Within optB88-vdW//rev-vdW-DF2, Al(CH3)I2_ads → Al(CH3)I_ads + I_ads on aluminum-terminated Al3Ta(110) (remark: this method puts whole depositions too far uphill) is found to have a ΔE_rxn (species adsorbed separately) of 0.27 eV.

Within transition-state theory on optB88-vdW//r2SCAN+rVV10, tricarbonyl(trimethylenemethane)ruthenium adsorbed on a full inhibitor layer of bis(dimethylamino)dimethylsilane (bound by SiMe2(NMe2)2 → SiC6H17N2* + ½ H2; 1.9 per nm²) on bare Ru(0001) slab (1.57 nm² supercell, gas pressure 10 Pa) (remark: not checked against measurements; with estimated vibrations) is found to have a log10 θeq of the intact molecule at 250 °C, neglecting reactions of -8.4.

the reaction Cu(cyclo[CH2CH2CHCHCH2CHCHCH])* → Cu* + cyclo[CH2CH2CHCHCH2CHCHCH]* on Al-terminated θ-CuAl2(001) was studied in optB88-vdW//rev-vdW-DF2 (remark: the same calculation in rev-vdW-DF2 missed its lab check; the saddle has no imaginary mode on a rigid slab; the surface itself rearranges), where its transition-state energy relative to the adsorbed reactant equals 0.43 eV.

rutile TiO2 with 2 Sc for Ti and 2 Sb for Ti in 8 formula units (lowest arrangement found, stress-free, space group C2/m, the ideal rutile cell's axes a ≤ b, single domain at 0 K and fixed strain) was studied in DFT (LDA) (remark: the same calculation in r2SCAN+rVV10 missed its lab check; undoped rutile TiO2 comes out much too soft), where its dielectric constant along b between fields of ±1 MV/cm equals 45.7, its induced polarisation along the b axis at 1 MV/cm equals 3.96 μC cm⁻² and its charged energy density for a b-axis field of 1 MV/cm equals 1.98 J/cm³.

Si-doped β-Ga2O3 (C2/m, 2.5% of Ga sites substituted, 9.5×10²⁰ cm⁻³) (neutral dopant in a periodic supercell, site coordinated by 4 O, undoped r2SCAN lattice parameters, without SOC) was studied in DFT (r2SCAN) (remark: not checked against measurements), where its Fermi level position above the conduction band edge of the undoped host in the rigid-band approximation (RBA) at the same electron count equals 1.043 eV and its electronic density of states at EF from the undoped band structure, rigidly filled with the same number of conduction electrons equals 1.7e+21 per eV per cm³.

Within r2SCAN+rVV10, Ta_3 on clean GaAs(110) (lowest energy found, reactions with the surface allowed) (remark: may include a change of the surface itself; it reacts with the surface, and a lower structure may well be missing) is found to have a closest Ta···Ta contact within the cluster of 2.99 Å, a closest contact with a surface As atom of 2.50 Å, a sum of the Bader charges of the cluster atoms of 3.72 e, a Σm_Hirshfeld over the cluster atoms (spin only) of 0.7 μ_B and an E_adh (vs. isolated cluster at its as-adsorbed geometry, positive if bound) of 15.75 eV.

Within r2SCAN on r2SCAN+rVV10 geometries, Ta-doped 2H-WS2 (P63/mmc, 12.5% of W sites substituted, 2.3×10²¹ cm⁻³) (layered crystal in bulk form, neutral dopant superlattice, r2SCAN+rVV10 cell parameters of the undoped host, SOC excluded) (remark: not checked against measurements) is found to have a change in VBM energy due to doping, with the host atom cores as reference of 0.237 eV, a VBM spectral weight of 93 %, a Ta contribution to the valence band maximum of 10 %, a CBM shift upon doping, with host-core alignment of 0.108 eV, a spectral weight PKm(k) of the conduction band edge state of 92 % and a Ta character of the CBM of 1.9 %.

Within PBEsol on r2SCAN geometries, Mo diffusion via vacancies in CoSi2 (Fm-3m, no. 225) (substituting for Co, as a complex with a vacant Co site) (remark: not checked against measurements; a structure wasn't relaxed in its final electronic state) is found to have a solute–vacancy binding energy (positive = attractive) of 0.94 eV.

Within hybrid DFT (HSE06), B(Ga)–N(i) in wurtzite GaN (charge +1, spin 1, about Cs symmetry, nucleus: Ga with 4 N at 1.96 to 2.03 Å, 3.37 Å from the atom with the most spin) (remark: the isotropic part lacks core polarization) is found to have a gallium-69 contact hyperfine constant of -11.9 MHz and a b(⁶⁹Ga) (axial hf term, A∥ = a + 2b) of 0.96 MHz.

A Cl atom (in Cl4Ta; bonded to Ta, and to Hf of the surface) of the adsorbed product of the step O-H* + TaCl5 → O-TaCl4* + HCl on monoclinic HfO2(001) hydroxylated to 7.6 bridged OH groups/nm² (0.95 nm⁻² coverage) was studied in HSE06 ΔSCF on r2SCAN+rVV10 geometries (remark: its lab check passed, but had no case like this; the product may have lower forms), where its EB(Cl 2p3/2) (adsorbate-free surface E_vac = 0, calibrated to one experimental line) equals 203.94 eV.

Si(N)–V(N) in β-Si3N4 (charge +1, spin 1/2, on the N site with 3 Si at a mean 1.73 Å and the N site with 3 Si at a mean 1.74 Å, about C1 symmetry, nucleus: N with 3 Si at 1.71 to 1.73 Å, 1.73 Å from the atom with the most spin) was studied in r2SCAN on HSE06 geometries (remark: in a test radical the isotropic part was over 25% off the all-electron value), where its isotropic hyperfine parameter A_iso of ¹⁴N equals 21.3 MHz and its dipolar hyperfine coupling T of ¹⁴N (A∥ = A_iso + 2T) equals 2.51 MHz.

Within r2SCAN + SOC, MoBe12 (I4/mmm, no. 139) (r2SCAN lattice parameters and atomic positions) is found to have a resistivity–mean free path product for transport along a, constant-λ approximation of 26.4 ×10⁻¹⁶ Ω m², a resistivity–mean free path product for transport along c, constant-λ approximation of 15.8 ×10⁻¹⁶ Ω m² and a ρλ (constant λ, from direction-averaged σ) of 21.6 ×10⁻¹⁶ Ω m².